Simulation summary

In experiments on NiSi (Pnma), the formation enthalpy is -89.6 kJ/mol (298 K).
Task: estimate the PET-OMat-S (machine-learned potential) result for B20 nickel monosilicide.
Answer: formation energy per atom -0.4 eV atom⁻¹

Measurements on HfO2 (monoclinic, P21/c) find a formation enthalpy of -1144.7 kJ/mol (298 K).
Task: estimate the r2SCAN result for HfO2 (space group P-3m1) (remark: doubtful: it includes the strain energy of another functional's geometry).
Answer: formation energy per atom -3.5 eV atom⁻¹

Q: What does PBEsol give for ordered In0.75Al0.25N (space group Pm)?
A: The formation energy per atom is -0.4 eV atom⁻¹.

Task: estimate the r2SCAN+D3(BJ) result for BiSbSeTe2 (space group Pm) (remark: doubtful: it includes the strain energy of another functional's geometry).
Answer: formation energy per atom -0.2 eV atom⁻¹

Task: estimate the PBE+D3(BJ) result for SnVSSe3 (space group Cm).
Answer: formation energy per atom -0.5 eV atom⁻¹

Q: What does optB88-vdW give for ZrMoW2Te8 (space group Pm) (remark: doubtful: it includes the strain energy of another functional's geometry)?
A: The formation energy per atom is -0.2 eV atom⁻¹.

Q: What does PBE give for VWO4 (space group Pmn21)?
A: The formation energy per atom is -2.1 eV atom⁻¹.

Task: estimate the r2SCAN result for Lu2SO2 (space group Ima2).
Answer: formation energy per atom -3.3 eV atom⁻¹

Q: What does LDA give for ordered CrCl1.5Br1.5 (space group R3) (remark: doubtful: it includes the strain energy of another functional's geometry)?
A: The formation energy per atom is -1.2 eV atom⁻¹.

Task: estimate the MACE-MPA-0 (machine-learned potential) result for TiCu4S4 (space group I-42m).
Answer: formation energy per atom -0.6 eV atom⁻¹

Q: What does PBEsol give for CsRbSiBrI5 (space group Imm2)?
A: The formation energy per atom is -1.1 eV atom⁻¹.

Q: What does LDA give for Sc3CoC4 (space group Immm) (remark: doubtful: it includes the strain energy of another functional's geometry)?
A: The formation energy per atom is -0.5 eV atom⁻¹.